Computed values

## KAgCl2 (space group Pmn21)
DFT-r2SCAN results
clamped-ion dielectric permittivity ε(∞): 3.02
frequency of the softest optical mode at the Brillouin-zone center: 34 cm^-1
maximum phonon frequency ω<sub>max</sub> at Γ (with NAC): 214 cm^-1
average frequency of the IR-active modes: 80 cm^-1

## rhombohedral Al<sub>2</sub>SnO<sub>7</sub>B<sub>2</sub> (space group R-3, No. 148)
DFT-r2SCAN results
clamped-ion dielectric permittivity ε(∞): 2.90

## monoclinic NaSbP<sub>2</sub>Se<sub>6</sub> (space group P2<sub>1</sub>, No. 4)
DFT-r2SCAN results
clamped-ion dielectric permittivity ε(∞): 7.73

## monoclinic NiGeS (space group Cc, No. 9)
DFT-r2SCAN results
clamped-ion dielectric permittivity ε(∞): 18.68
minimum optical vibrational frequency: 95 cm^-1
maximum phonon frequency ω<sub>max</sub> at Γ (with NAC): 395 cm^-1
highest principal index of refraction: 4.53
mean Born effective charge Z* of nickel: -1.77 e

## pyrite-type OsS2 (space group Pa-3)
DFT-r2SCAN results
clamped-ion dielectric permittivity ε(∞): 14.64
frequency of the softest optical mode at the Brillouin-zone center: 140 cm^-1
maximum phonon frequency ω<sub>max</sub> at Γ (with NAC): 460 cm^-1
Pekar factor 1/ε<sub>∞</sub> − 1/ε_0: 0.0158

## FeOCl-type titanium nitride bromide
DFT-r2SCAN results
clamped-ion dielectric permittivity ε(∞): 7.39
frequency of the softest optical mode at the Brillouin-zone center: 65 cm^-1
maximum phonon frequency ω<sub>max</sub> at Γ (with NAC): 723 cm^-1
average frequency of the IR-active modes: 149 cm^-1

## KCa4As3 (space group P4/mmm)
DFT-r2SCAN results
clamped-ion dielectric permittivity ε(∞): 5.82

## hexagonal BaNdO<sub>4</sub>B (space group P-6m2, No. 187)
DFT-r2SCAN results
clamped-ion dielectric permittivity ε(∞): 3.49
frequency of the softest optical mode at the Brillouin-zone center: 85 cm^-1
maximum phonon frequency ω<sub>max</sub> at Γ (with NAC): 1365 cm^-1
average frequency of the IR-active modes: 96 cm^-1